At the r²SCAN shifted to the HSE06 gap level, AgZnF₃ (Cmcm, #63) shows a refractive index at 589 nm (along a) of 1.64, a refractive index at 589 nm (along b) of 1.63 and a refractive index at 589 nm (along c) of 1.63.
At the r2SCAN level, Nb₅AlSb₂ (I4/mcm, #140) shows a mean Bader basin volume (Nb) of 17.0 Å³, a mean Bader basin volume (Al) of 14.9 Å³ and a mean Bader basin volume (Sb) of 23.5 Å³.
At the r2SCAN level, Sr₂Ca₆Au (Fm-3m, #225) shows a net magnetic moment of 0.06 μB per atom.
At the r2SCAN level, Sc₂Cu₂Si₃ (Cmcm, #63) shows a states at the Fermi level of 0.26 per eV per atom.
At the r2SCAN level, ScNbRh₆ (Fm-3m, #225) shows a field gradient Vzz (Sc) of 0.00 ×10²¹ V/m², a field gradient Vzz (Nb) of 0.00 ×10²¹ V/m², a field gradient Vzz (Rh) of -3.69 ×10²¹ V/m² and a field gradient's asymmetry (Rh) of 0.39.
At the r2SCAN level, CaCuZnSn₂ (I-4m2, #119) shows a states at Fermi level with spin-orbit coupling of 0.20 per eV per atom.
At the r²SCAN+rVV10 level, InSnS₃ (P-31m, #162) shows an electron mass (in the ab plane) of 0.17 m_e and an electron mass (along c) of 0.28 m_e.
According to r2SCAN, Zr₃Ni₃Zn (Cmcm, #63) has a colour CIELAB (L*) of 79, a colour CIELAB (a*) of 0.00, a colour CIELAB (b*) of 1 and a colour CIELAB (C*) of 1.